Calculated properties

Crystal	Space group	Case	Method	Remark	Result
rhombohedral Mg2Hf7O16	R-3	-	r2SCAN	-	volume 11.7 Å³/atom
ZrTaSi	I4/mmm	-	PET-OMAD-S (machine-learned potential)	-	volume 17.8 Å³/atom
tetragonal MgWO4	I41/a	-	r2SCAN	-	CBM effective mass 1.37 m0
MgSnP2O8	C2/m	+1% biaxial strain in the (010) plane, other dimensions held	MACE-MPA-0 (machine-learned potential)	-	strain energy per atom 1.124 meV per atom; mean in-plane stress (negative in compression) 1.476 GPa
TaMoCo6	P-6m2	-	LAK	-	N(E) within ~0.2 eV of EF 0.873 states/eV per atom
cubic Zr4Fe7Ge6	Im-3m	(001) in-plane biaxial strain of +4.5%, no out-of-plane cell relaxation	PBEsol	doubtful	magnetization M 0.33 μB per atom
B20 NiSi	P213	-	OFR2	-	N(E) within ~0.2 eV of EF 0.330 states/eV per atom
chalcopyrite ZnGeP2	I-42d	-0.5% biaxial strain in the (110) plane	vdW-DF2	-	CBM effective mass 0.04 m0